Calculated properties

We ran r²SCAN+rVV10 on anatase TiO2 with 4 Sn for Ti in 8 formula units (one quasi-random cell, stress-free, space group P2221) (remark: not checked against measurements) and found that its ⟨Sn–X⟩ bond length is 2.042 Å, its shortest nearest-neighbour bond length at Sn sites is 1.996 Å, its ECN of Sn is 5.9, its maximum Sn displacement from the ideal position is 0.07 Å, its ⟨Ti–X⟩ bond length is 1.963 Å and its shortest nearest-neighbour bond length at Ti sites is 1.933 Å. When TiO2 (rutile phase, 8-f.u. supercell, 5 Ti replaced with Sn) (one quasi-random cell, stress-free, space group Imm2) is calculated with r²SCAN+rVV10 (remark: not checked against measurements), the ⟨Sn–X⟩ bond length is 2.053 Å, the shortest nearest-neighbour bond length at Sn sites is 2.020 Å, the ECN of Sn is 6, the maximum Sn displacement from the ideal position is 0.03 Å, the ⟨Ti–X⟩ bond length is 1.965 Å and the shortest nearest-neighbour bond length at Ti sites is 1.906 Å. When a (001) TiO2/SnO2 SL (anatase) (1/1 cation-plane stacking, zero stress, I-4m2 symmetry) is calculated with r²SCAN+rVV10 (remark: not checked against measurements), the ⟨Sn–X⟩ bond length is 2.031 Å, the shortest nearest-neighbour bond length at Sn sites is 2.002 Å, the ECN of Sn is 5.9, the maximum Sn displacement from the ideal position is 0.00 Å, the ⟨Ti–X⟩ bond length is 1.976 Å and the shortest nearest-neighbour bond length at Ti sites is 1.970 Å. We ran r²SCAN+rVV10 on a rutile-based superlattice of TiO2 and SnO2 layered parallel to the (001) plane (1 and 3 cation planes in turn, stress-free, space group Cmmm) (remark: not checked against measurements) and found that its ⟨Sn–X⟩ bond length is 2.057 Å, its shortest nearest-neighbour bond length at Sn sites is 2.032 Å, its ECN of Sn is 6, its maximum Sn displacement from the ideal position is 0.03 Å, its ⟨Ti–X⟩ bond length is 1.972 Å and its shortest nearest-neighbour bond length at Ti sites is 1.972 Å.